Computed values

According to r²SCAN, monoclinic Cs1 Np1 O8 S2 (P21/c) has a size of the spin moment per neptunium atom with spin-orbit interaction included of 3.44 μ_B and a net spin moment with SOC of 3.89 μB per formula unit.
According to r²SCAN, tetragonal Eu1 Ir2 Si2 (I4/mmm) has a size of the spin moment per europium atom with spin-orbit interaction included of 6.63 μ_B.
At the r²SCAN level, tetragonal Mn6 N2 Ni1 Pd1 (P4/mmm) shows a Ni-site Vzz of -0.65 ×10²¹ V/m², a quadrupole asymmetry parameter for nickel of 0.00, a size of the Ni NMR quadrupolar coupling CQ of 2.55 MHz, a max. NQR freq. (Ni) of 1.28 MHz, a N-site Vzz of -0.50 ×10²¹ V/m² and a quadrupole asymmetry parameter for nitrogen of 0.41.
According to r²SCAN+rVV10, monoclinic Cu1 Sr1 Te3 Y1 (P21/m) has a C11 of 54.4 GPa, a C12 of 28.4 GPa, a C13 of 33.5 GPa, a C22 of 92.0 GPa, a C23 of 21.2 GPa and a C33 of 63.8 GPa.